Simulation summary

With r2SCAN, we obtain for Lu2InSi2 (Immm) a mean atomic volume of 20.4 Å^3/atom.